{"compound": "Cs2SnBr5Cl", "space_group": "I4mm", "method": "optB88-vdW", "formation energy referenced to the Fm-3m phases of Cs2SnCl6 and Cs2SnBr6 [meV per atom]": 3.639}